DFT results

1. Hf5Ge3 contact on Cd2SeTe(001): DFT-r2SCAN interface energy -0.01 J/m²
2. silver contact on AlGaN2(000-1): DFT-r2SCAN interface energy 2.09 J/m²
3. MoIr3 contact on germanium(110): DFT-r2SCAN interface energy 1.22 J/m²
4. TaRh3 contact on indium phosphide (110): DFT-r2SCAN interface energy 0.53 J/m²
5. CuAl2 on Si(001): DFT-r2SCAN interface energy 1.04 J/m²
6. chromium contact on Ga2AsSb(110): DFT-r2SCAN interface energy 1.57 J/m²
7. Sr5Ge3 contact on gallium arsenide (001): DFT-r2SCAN interface energy -0.85 J/m²
8. titanium diboride contact on CdZnTe2(001): DFT-r2SCAN interface energy 2.19 J/m²
9. La5Si3 contact on silicon(001), with segregated Be: DFT-r2SCAN interface energy 0.17 J/m²
10. RhIn contact on zinc oxide (0001): DFT-r2SCAN interface energy 1.35 J/m²
11. RuSb on 3C-SiC(001): DFT-r2SCAN interface energy 1.53 J/m²
12. lanthanum monotelluride contact on gallium nitride (0001): DFT-r2SCAN interface energy 1.46 J/m²
13. Ni3Sb contact on β-Ga2O3(001): DFT-r2SCAN interface energy 1.64 J/m²
14. CaBi2 contact on AlGaAs2(001): DFT-r2SCAN interface energy -0.32 J/m²
15. cobalt monoantimonide contact on 6H-SiC(000-1): DFT-r2SCAN interface energy 1.75 J/m²
16. Zr5Si3 on 6H-SiC(000-1): DFT-r2SCAN interface energy 1.69 J/m²
17. antimony contact on aluminum phosphide (110): DFT-r2SCAN interface energy 0.77 J/m²
18. PdCu contact on O-terminated diamond(001): DFT-r2SCAN interface energy -0.04 J/m²
19. niobium disilicide contact on diamond(111): DFT-r2SCAN interface energy 3.08 J/m²
20. gold contact on gallium arsenide (001): DFT-r2SCAN interface energy 0.57 J/m²
21. Er5Si3 contact on silicon(111), with segregated Zr: DFT-r2SCAN interface energy 0.36 J/m²
22. NiGa contact on silicon(110): DFT-r2SCAN interface energy 0.58 J/m²
23. zirconium monosilicide contact on O-terminated diamond(110): DFT-r2SCAN interface energy -2.47 J/m²
24. HfNi2Ga contact on InGaAs2(001): DFT-r2SCAN interface energy 0.59 J/m²
25. PdBi2 contact on 6H-SiC(000-1): DFT-r2SCAN interface energy 1.08 J/m²
26. TiCu contact on indium arsenide (110): DFT-r2SCAN interface energy -0.16 J/m²
27. IrSi on SiGe(110): DFT-r2SCAN interface energy 1.14 J/m²
28. Ta2Co contact on gallium nitride (10-10): DFT-r2SCAN interface energy 0.93 J/m²
29. TaNi2 contact on SiGe(001): DFT-r2SCAN interface energy 0.57 J/m²
30. Sr5Si3 contact on silicon(110), with segregated Te: DFT-r2SCAN interface energy -0.08 J/m²
31. YCu2 contact on germanium(001): DFT-r2SCAN interface energy -0.92 J/m²
32. MoRh3 contact on zinc oxide (10-10): DFT-r2SCAN interface energy 2.03 J/m²